Calculated properties

a-In-Zn-O (cation ratio In:Zn = 1:2), metal with a share of the trapped electrons at interstitial H (charge -1; with two electrons trapped on metals) / r2SCAN ΔSCF (remark: not checked against measurements; a learned potential made the glass; most sites may ionize in a larger cell; most sites include a lasting rearrangement of the glass; most sites are probably less stable than at charge +1) / scatter (1σ) of the core-level In 3d binding-energy shift (over 32 sites where that is In): 0.25 eV / scatter (1σ) of the core-level Zn 2p binding-energy shift (over 16 sites where that is Zn): 0.33 eV
amorphous In-Ga-Zn-O (In:Ga:Zn = 3:1:2), metal with a share of the trapped electrons at interstitial H (charge -1; with two electrons trapped on metals) / HSE06 ΔSCF on r2SCAN geometries (remark: not checked against measurements; a learned potential made the glass; most sites may ionize in a larger cell; some sites aren't minima in HSE06; most sites include a lasting rearrangement of the glass; most sites are probably less stable than at charge +1) / scatter (1σ) of the core-level In 3d binding-energy shift (over 34 sites where that is In): 0.33 eV
a-In-Ga-O (cation ratio In:Ga = 1:1), nearest metal to an H on metal at an O vacancy holding one H (charge +1) / r2SCAN ΔSCF (remark: not checked against measurements; a learned potential made the glass; some sites aren't minima in HSE06; some sites include a lasting rearrangement of the glass) / scatter (1σ) of the core-level In 3d binding-energy shift (over 7 sites where that is In): 0.22 eV
amorphous In-Ga-Zn-O (In:Ga:Zn = 3:1:1), nearest metal to an H on metal at an O vacancy holding two H (charge +2) / HSE06 ΔSCF on r2SCAN geometries (remark: not checked against measurements; a learned potential made the glass) / scatter (1σ) of the core-level In 3d binding-energy shift (over 4 sites where that is In): 0.26 eV
a-In-Zn-O (cation ratio In:Zn = 2:1), metal with a share of the trapped electrons at interstitial H (charge -1; with two electrons trapped on metals) / r2SCAN ΔSCF (remark: not checked against measurements; a learned potential made the glass; most sites may ionize in a larger cell; some sites aren't minima in HSE06; most sites include a lasting rearrangement of the glass; most sites are probably less stable than at charge +1) / scatter (1σ) of the core-level In 3d binding-energy shift (over 49 sites where that is In): 0.28 eV